r2SCAN+rVV10 predicts that the reaction Si-C + H2 → Si-H + H-C of one molecule with one Si-C bond in organosilicate glass (SiCOH) with 25% of its bridges as Si-CH2-Si (Si32C16O48H32 model) (representative scissile bond of 1.87 Å, attacked Si center bearing 1 O and 3 C, departing C bearing 2 H and 2 Si, angled 109°, 110° and 116° from that bond) (remark: this method missed its lab check on reaction energies; the glass is a bond-switching model) has a free energy of reaction (each gas at 1 bar, 25 °C) of 0.91 eV, a free energy of reaction (each gas at 1 bar, 400 °C) of 1.36 eV and a free energy of reaction (each gas at 1 bar, 900 °C) of 1.96 eV.
r2SCAN+rVV10 gives the reaction P-O + H2O → P-OH + H-O of one molecule with one P-O bond in borophosphosilicate glass (Si28B6P4O75, B:P:Si = 3:2:14) (for one 1.57 Å P–O bond chosen for a low-energy transition state, attacked P bonded to 4 O, leaving O bonded to 1 P and 1 Si with a bond angle of 128°) (remark: this method missed its lab check on reaction energies; the glass is a bond-switching model) a free energy of reaction (each gas at 1 bar, 25 °C) of 0.23 eV, a free energy of reaction (each gas at 1 bar, 400 °C) of 0.84 eV and a free energy of reaction (each gas at 1 bar, 900 °C) of 1.61 eV.
r2SCAN+rVV10 gives the reaction Si-O + H2 → Si-H + H-O of one molecule with one Si-O bond in low-k organosilicate glass (SiCOH) with a 1:1 CH3:Si ratio (Si22C22O33H66 supercell) (attack on Si bonded to 3 O and 1 C, cleaving one typical 1.63 Å bond to O that bridges 2 Si at 148°) (remark: this method missed its lab check on reaction energies; the glass is a bond-switching model) a free energy of reaction (each gas at 1 bar, 25 °C) of 1.82 eV, a free energy of reaction (each gas at 1 bar, 400 °C) of 2.29 eV and a free energy of reaction (each gas at 1 bar, 900 °C) of 2.91 eV.
r2SCAN+rVV10 gives the reaction Si-CH3 + HF → Si-F + CH4 of one molecule with one Si-CH3 bond in porous low-k organosilicate glass (SiCOH) with two methyl groups per three Si atoms (simulated as Si27C18O45H54) (representative scissile bond of 1.83 Å, attacked Si center bearing 3 O and 1 C, departing C bearing 3 H and 1 Si, angled 110°, 110° and 112° from that bond) (remark: this method missed its lab check on reaction energies; the glass is a bond-switching model) a free energy of reaction (each gas at 1 bar, with the by-product removed to the gas, 25 °C) of -1.53 eV, a free energy of reaction (each gas at 1 bar, with the by-product removed to the gas, 400 °C) of -1.48 eV and a free energy of reaction (each gas at 1 bar, with the by-product removed to the gas, 900 °C) of -1.39 eV.
r2SCAN+rVV10 predicts that the reaction Si-O + HCl → Si-Cl + H-O of one molecule with one Si-O bond in SiO2 with an amorphous structure (single site chosen for a low-energy product: bond length 1.63 Å, Si under attack with 4 O neighbors, departing O with 2 Si neighbors and a bond angle of 143°) (remark: this method missed its lab check on reaction energies; a learned potential made the glass) has a free energy of reaction (each gas at 1 bar, 25 °C) of 0.16 eV, a free energy of reaction (each gas at 1 bar, 400 °C) of 0.72 eV and a free energy of reaction (each gas at 1 bar, 900 °C) of 1.43 eV.
r2SCAN+rVV10 predicts that the reaction Si-CH3 + HF → Si-F + CH4 of one molecule with one Si-CH3 bond in a-SiCN:H (39 at.% H, Si36N22C28H54) (at one 1.86 Å Si–C linkage selected for a low-energy saddle point, target Si bonded to 2 N and 2 C, leaving C to 3 H and 1 Si, with Si–C–X angles of 110°, 111° and 112°) (remark: this method missed its lab check on reaction energies; the glass is a bond-switching model) has a free energy of reaction (each gas at 1 bar, with the by-product removed to the gas, 25 °C) of -1.53 eV, a free energy of reaction (each gas at 1 bar, with the by-product removed to the gas, 400 °C) of -1.50 eV and a free energy of reaction (each gas at 1 bar, with the by-product removed to the gas, 900 °C) of -1.43 eV.
r2SCAN+rVV10 predicts that the reaction La-O + NH3 → La-NH2 + H-O of one molecule with one La-O bond in LaAlO3 with an amorphous structure (at one 2.37 Å bond picked for a low product, with the attacked La bonded to 6 O, and the leaving O to 4 La at angles of 96°, 115° and 138° to the bond) (remark: this method missed its lab check on reaction energies; a learned potential made the glass; other bonds change too; the search is unsure in glasses with a metal; the attacked bond doesn't fully break) has a free energy of reaction (each gas at 1 bar, 25 °C) of -0.24 eV, a free energy of reaction (each gas at 1 bar, 400 °C) of 0.39 eV and a free energy of reaction (each gas at 1 bar, 900 °C) of 1.17 eV.
r2SCAN+rVV10 predicts that the reaction Ge-O + H2 → Ge-H + H-O of one molecule with one Ge-O bond in GeO2 with an amorphous structure (single 1.77 Å bond picked for low TS energy, attacked Ge 4-fold coordinated by O, leaving O 2-fold coordinated by Ge, bond angle at that O 116°) (remark: this method missed its lab check on reaction energies; a learned potential made the glass; reducing the cations instead may be far more favourable) has a free energy of reaction (each gas at 1 bar, 25 °C) of 0.36 eV, a free energy of reaction (each gas at 1 bar, 400 °C) of 0.80 eV and a free energy of reaction (each gas at 1 bar, 900 °C) of 1.38 eV.
r2SCAN+rVV10 predicts that the reaction Si-O + H2O → Si-OH + H-O of one molecule with one Si-O bond in Si30C10O55H30 supercell representing OSG (SiCOH) with 1 terminal methyl per 3 Si (at one 1.63 Å bond selected for a low product energy, attacked Si coordinated by 3 O and 1 C, leaving O by 2 Si, Si–O–Si angle 151°) (remark: this method missed its lab check on reaction energies; the glass is a bond-switching model) has a free energy of reaction (each gas at 1 bar, 25 °C) of -0.22 eV, a free energy of reaction (each gas at 1 bar, 400 °C) of 0.38 eV and a free energy of reaction (each gas at 1 bar, 900 °C) of 1.14 eV.
r2SCAN+rVV10 predicts that the reaction Si-F + H2 → Si-H + HF of one molecule with one Si-F bond in fluorosilicate glass (SiOF) with 7% F (modelled as Si36F8O68) (at one 1.59 Å bond picked for a low transition state, with the attacked Si bonded to F at 1.59, O at 1.61, O at 1.61 and O at 1.61 Å, and the leaving F to 1 Si) (remark: this method missed its lab check on reaction energies; the glass is a bond-switching model) has a free energy of reaction (each gas at 1 bar, with the by-product removed to the gas, 25 °C) of 1.55 eV, a free energy of reaction (each gas at 1 bar, with the by-product removed to the gas, 400 °C) of 1.46 eV and a free energy of reaction (each gas at 1 bar, with the by-product removed to the gas, 900 °C) of 1.38 eV.
r2SCAN+rVV10 gives the reaction Si-O + HBr → Si-Br + H-O of one molecule with one Si-O bond in phosphosilicate glass (PSG) with P:Si = 1:8 (Si32P4O74 model) (single 1.63 Å bond picked for low TS energy, attacked Si 4-fold coordinated by O, leaving O 2-fold coordinated by Si, bond angle at that O 127°) (remark: this method missed its lab check on reaction energies; the glass is a bond-switching model) a free energy of reaction (each gas at 1 bar, 25 °C) of 0.84 eV, a free energy of reaction (each gas at 1 bar, 400 °C) of 1.39 eV and a free energy of reaction (each gas at 1 bar, 900 °C) of 2.10 eV.
r2SCAN+rVV10 predicts that the reaction Ti-O + H2O → Ti-OH + H-O of one molecule with one Ti-O bond in TiSi2O6 with an amorphous structure (single 1.75 Å bond picked for low TS energy, attacked Ti 4-fold coordinated by O, leaving O 2-fold coordinated by Ti, bond angle at that O 99°) (remark: this method missed its lab check on reaction energies; a learned potential made the glass; other bonds change too; the search is unsure in glasses with a metal; the attacked bond doesn't fully break; counted from a lower form of the glass) has a free energy of reaction (each gas at 1 bar, 25 °C) of -0.75 eV, a free energy of reaction (each gas at 1 bar, 400 °C) of -0.16 eV and a free energy of reaction (each gas at 1 bar, 900 °C) of 0.58 eV.
r2SCAN+rVV10 gives the reaction Si-H + H2O → Si-OH + H2 of one molecule with one Si-H bond in hydrogenated amorphous silicon carbide (SiC:H) with 42% H (modelled as Si40C44H60) (at one 1.49 Å bond picked for a low transition state, with the attacked Si bonded to H at 1.49, C at 1.86, C at 1.90 and C at 1.92 Å, and the leaving H to 1 Si) (remark: this method missed its lab check on reaction energies; the glass is a bond-switching model) a free energy of reaction (each gas at 1 bar, with the by-product removed to the gas, 25 °C) of -1.04 eV, a free energy of reaction (each gas at 1 bar, with the by-product removed to the gas, 400 °C) of -0.94 eV and a free energy of reaction (each gas at 1 bar, with the by-product removed to the gas, 900 °C) of -0.86 eV.
r2SCAN+rVV10 gives the reaction La-O + HF → La-F + H-O of one molecule with one La-O bond in La2O3 with an amorphous structure (for one 2.48 Å bond chosen as representative, with 7 O around the La under attack and 4 La around the leaving O, at 93°, 98° and 103° to the bond) (remark: this method missed its lab check on reaction energies; a learned potential made the glass; other bonds change too; the search is unsure in glasses with a metal; the molecule falls apart with no barrier; the attacked bond doesn't fully break) a free energy of reaction (each gas at 1 bar, 25 °C) of -0.90 eV, a free energy of reaction (each gas at 1 bar, 400 °C) of -0.28 eV and a free energy of reaction (each gas at 1 bar, 900 °C) of 0.51 eV.
r2SCAN+rVV10 predicts that the reaction Al-N + HF → Al-F + H-N of one molecule with one Al-N bond in AlN with an amorphous structure (for one 1.99 Å bond chosen as representative, with 4 N around the Al under attack and 4 Al around the leaving N, at 102°, 103° and 126° to the bond) (remark: this method missed its lab check on reaction energies; a learned potential made the glass; other bonds change too; the search is unsure in glasses with a metal; the molecule falls apart with no barrier) has a free energy of reaction (each gas at 1 bar, 25 °C) of 0.03 eV, a free energy of reaction (each gas at 1 bar, 400 °C) of 0.65 eV and a free energy of reaction (each gas at 1 bar, 900 °C) of 1.46 eV.
r2SCAN+rVV10 predicts that the reaction Si-OH + NH3 → Si-NH2 + H2O of one molecule with one Si-OH bond in a-SiO2 (1 OH per 6 Si, Si36O75H6 supercell) (at a 1.61 Å scissile bond chosen as representative, where the attacked silicon has 4 O ligands and the leaving oxygen binds 1 H and 1 Si at 125° to the bond) (remark: this method missed its lab check on reaction energies; the glass is a bond-switching model) has a free energy of reaction (each gas at 1 bar, with the by-product removed to the gas, 25 °C) of 0.49 eV, a free energy of reaction (each gas at 1 bar, with the by-product removed to the gas, 400 °C) of 0.46 eV and a free energy of reaction (each gas at 1 bar, with the by-product removed to the gas, 900 °C) of 0.41 eV.
r2SCAN+rVV10 gives the reaction Si-C + H2O → Si-OH + H-C of one molecule with one Si-C bond in amorphous SiOCN with 11 at.% H (Si40O40N18C10H14 model) (at one 1.88 Å bond picked as typical, with the attacked Si bonded to 2 O, 1 N and 1 C, and the leaving C to 4 Si at angles of 105°, 111° and 122° to the bond) (remark: this method missed its lab check on reaction energies; the glass is a bond-switching model; other bonds change too) a free energy of reaction (each gas at 1 bar, 25 °C) of 0.38 eV, a free energy of reaction (each gas at 1 bar, 400 °C) of 1.05 eV and a free energy of reaction (each gas at 1 bar, 900 °C) of 1.92 eV.
r2SCAN+rVV10 predicts that the reaction Si-H + CH3OH → Si-OCH3 + H2 of one molecule with one Si-H bond in hydrogenated amorphous silicon nitride (SiN:H) with 20% H (modelled as Si44N62H26) (at one 1.47 Å bond picked as typical, with the attacked Si bonded to H at 1.47, N at 1.70, N at 1.73 and N at 1.78 Å, and the leaving H to 1 Si) (remark: this method missed its lab check on reaction energies; the glass is a bond-switching model) has a free energy of reaction (each gas at 1 bar, with the by-product removed to the gas, 25 °C) of -0.60 eV, a free energy of reaction (each gas at 1 bar, with the by-product removed to the gas, 400 °C) of -0.35 eV and a free energy of reaction (each gas at 1 bar, with the by-product removed to the gas, 900 °C) of -0.06 eV.
r2SCAN+rVV10 predicts that the reaction Si-N + NH3 → Si-NH2 + H-N of one molecule with one Si-N bond in Si3N4 with an amorphous structure (one representative bond, d(Si–N) = 1.74 Å, forming ∠Si–N–Si = 118° and 124°, attacked Si bound to 4 N, leaving N to 3 Si) (remark: this method missed its lab check on reaction energies; a learned potential made the glass; other bonds change too; the attacked bond doesn't fully break) has a free energy of reaction (each gas at 1 bar, 25 °C) of 3.15 eV, a free energy of reaction (each gas at 1 bar, 400 °C) of 3.83 eV and a free energy of reaction (each gas at 1 bar, 900 °C) of 4.72 eV.
r2SCAN+rVV10 predicts that the reaction Si-C + NH3 → Si-NH2 + H-C of one molecule with one Si-C bond in amorphous SiBCN with 8 at.% H (Si28B24N54C8H10 model) (at one 1.77 Å bond picked for a low transition state and for a low product, with the attacked Si bonded to 2 N and 1 C, and the leaving C to 1 B and 2 Si at angles of 110° and 117° to the bond) (remark: this method missed its lab check on reaction energies; the glass is a bond-switching model; other bonds change too; this glass's gap and easiest reactions may be those of defects; the attacked bond doesn't fully break) has a free energy of reaction (each gas at 1 bar, 25 °C) of -1.98 eV, a free energy of reaction (each gas at 1 bar, 400 °C) of -1.32 eV and a free energy of reaction (each gas at 1 bar, 900 °C) of -0.50 eV.
r2SCAN+rVV10 gives the reaction B-O + NH3 → B-NH2 + H-O of one molecule with one B-O bond in borosilicate glass with four B to 15 Si (modelled as Si30B8O72) (at one 1.36 Å bond picked as typical, with the attacked B bonded to 3 O, and the leaving O to 1 B and 1 Si at an angle of 145° to the bond) (remark: this method missed its lab check on reaction energies; the glass is a bond-switching model) a free energy of reaction (each gas at 1 bar, 25 °C) of 0.84 eV, a free energy of reaction (each gas at 1 bar, 400 °C) of 1.46 eV and a free energy of reaction (each gas at 1 bar, 900 °C) of 2.25 eV.
r2SCAN+rVV10 predicts that the reaction In-O + H2O → In-OH + H-O of one molecule with one In-O bond in In2O3 with an amorphous structure (for one 2.23 Å bond chosen as representative, with 6 O around the In under attack and 4 In around the leaving O, at 101°, 103° and 114° to the bond) (remark: this method missed its lab check on reaction energies; a learned potential made the glass; other bonds change too; the search is unsure in glasses with a metal; includes a lasting rearrangement of the glass) has a free energy of reaction (each gas at 1 bar, 25 °C) of 0.97 eV, a free energy of reaction (each gas at 1 bar, 400 °C) of 1.63 eV and a free energy of reaction (each gas at 1 bar, 900 °C) of 2.47 eV.
r2SCAN+rVV10 predicts that the reaction Ti-O + H2O → Ti-OH + H-O of one molecule with one Ti-O bond in TiO2 with an amorphous structure (for one 1.92 Å Ti–O bond chosen for its low-energy transition state, attacked Ti coordinated by 5 O, leaving O by 3 Ti, Ti–O–Ti angles 105° and 114° to that bond) (remark: this method missed its lab check on reaction energies; a learned potential made the glass; other bonds change too; the search is unsure in glasses with a metal; the attacked bond doesn't fully break) has a free energy of reaction (each gas at 1 bar, 25 °C) of -0.06 eV, a free energy of reaction (each gas at 1 bar, 400 °C) of 0.58 eV and a free energy of reaction (each gas at 1 bar, 900 °C) of 1.38 eV.
r2SCAN+rVV10 gives the reaction Si-Si + HF → Si-F + H-Si of one molecule with one Si-Si bond in amorphous Si44O66 (SiOₓ, x = 1.5) (scission of a representative 2.32 Å Si–Si bond, attacked end attached to 3 O and 1 Si, leaving end to 2 O and 2 Si at 97°, 109° and 130° relative to the scissile bond) (remark: this method missed its lab check on reaction energies; the glass is a bond-switching model) a free energy of reaction (each gas at 1 bar, 25 °C) of -0.13 eV, a free energy of reaction (each gas at 1 bar, 400 °C) of 0.47 eV and a free energy of reaction (each gas at 1 bar, 900 °C) of 1.26 eV.
r2SCAN+rVV10 gives the reaction Al-O + HF → Al-F + H-O of one molecule with one Al-O bond in Zr2Al2O7 with an amorphous structure (at one 1.75 Å bond of the attacked AlO4 unit, selected for low transition-state energy, the leaving O bound to 2 Al and 1 Zr at 108° and 112° from the bond) (remark: this method missed its lab check on reaction energies; a learned potential made the glass; other bonds change too; the search is unsure in glasses with a metal; the molecule falls apart with no barrier; the attacked bond doesn't fully break) a free energy of reaction (each gas at 1 bar, 25 °C) of -0.52 eV, a free energy of reaction (each gas at 1 bar, 400 °C) of 0.06 eV and a free energy of reaction (each gas at 1 bar, 900 °C) of 0.81 eV.
r2SCAN+rVV10 predicts that the reaction Hf-O + HF → Hf-F + H-O of one molecule with one Hf-O bond in HfAl2O5 with an amorphous structure (one scissile bond of 2.01 Å picked for a low-energy TS, attacked Hf centre bearing 6 O, departing O bearing 2 Al and 1 Hf at 107° and 136° to the scissile bond) (remark: this method missed its lab check on reaction energies; a learned potential made the glass; other bonds change too; the search is unsure in glasses with a metal; the molecule falls apart with no barrier; the attacked bond doesn't fully break) has a free energy of reaction (each gas at 1 bar, 25 °C) of 0.29 eV, a free energy of reaction (each gas at 1 bar, 400 °C) of 0.89 eV and a free energy of reaction (each gas at 1 bar, 900 °C) of 1.66 eV.
r2SCAN+rVV10 gives the reaction Hf-O + HBr → Hf-Br + H-O of one molecule with one Hf-O bond in HfO2 with an amorphous structure (one site picked for a low TS, d(Hf–O) = 2.17 Å, CN(attacked Hf) = 7 O, CN(leaving O) = 4 Hf, ∠Hf–O–Hf = 101°, 106°, 130° to the bond) (remark: this method missed its lab check on reaction energies; a learned potential made the glass; other bonds change too; the search is unsure in glasses with a metal; the molecule splits at another bond first; the attacked bond doesn't fully break) a free energy of reaction (each gas at 1 bar, 25 °C) of 1.75 eV, a free energy of reaction (each gas at 1 bar, 400 °C) of 2.37 eV and a free energy of reaction (each gas at 1 bar, 900 °C) of 3.17 eV.
r2SCAN+rVV10 gives the reaction Al-O + H2S → Al-SH + H-O of one molecule with one Al-O bond in Al2O3 with an amorphous structure (for one 1.77 Å Al–O bond chosen for its low-energy transition state, attacked Al coordinated by 4 O, leaving O by 3 Al, Al–O–Al angles 91° and 138° to that bond) (remark: this method missed its lab check on reaction energies; a learned potential made the glass; other bonds change too; the search is unsure in glasses with a metal; the attacked bond doesn't fully break) a free energy of reaction (each gas at 1 bar, 25 °C) of 1.09 eV, a free energy of reaction (each gas at 1 bar, 400 °C) of 1.76 eV and a free energy of reaction (each gas at 1 bar, 900 °C) of 2.62 eV.
r2SCAN+rVV10 gives the reaction Si-C + HF → Si-F + H-C of one molecule with one Si-C bond in a-SiCN:H (21 at.% H, Si46N32C26H28) (scissile bond of 1.91 Å chosen to give a low-energy product, attacked Si center bearing 2 N and 2 C, departing C bearing 1 H and 3 Si, angled 84°, 114° and 122° from that bond) (remark: this method missed its lab check on reaction energies; the glass is a bond-switching model; this glass's gap and easiest reactions may be those of defects) a free energy of reaction (each gas at 1 bar, 25 °C) of -1.81 eV, a free energy of reaction (each gas at 1 bar, 400 °C) of -1.20 eV and a free energy of reaction (each gas at 1 bar, 900 °C) of -0.41 eV.
r2SCAN+rVV10 predicts that the reaction Si-O + NH3 → Si-NH2 + H-O of one molecule with one Si-O bond in H-free a-SiO_xC_y with 9 at.% C (cell composition Si42C10O64) (for one representative 1.61 Å Si–O bond, attacked Si coordinated by 4 O, leaving O by 2 Si, Si–O–Si angle 129°) (remark: this method missed its lab check on reaction energies; the glass is a bond-switching model; the attacked bond doesn't fully break) has a free energy of reaction (each gas at 1 bar, 25 °C) of 1.37 eV, a free energy of reaction (each gas at 1 bar, 400 °C) of 1.99 eV and a free energy of reaction (each gas at 1 bar, 900 °C) of 2.77 eV.
r2SCAN+rVV10 predicts that the reaction Ge-S + HF → Ge-F + H-S of one molecule with one Ge-S bond in GeS2 with an amorphous structure (for one representative 2.23 Å Ge–S bond, attacked Ge coordinated by 4 S, leaving S by 2 Ge, Ge–S–Ge angle 109°) (remark: this method missed its lab check on reaction energies; a learned potential made the glass) has a free energy of reaction (each gas at 1 bar, 25 °C) of 0.61 eV, a free energy of reaction (each gas at 1 bar, 400 °C) of 1.14 eV and a free energy of reaction (each gas at 1 bar, 900 °C) of 1.81 eV.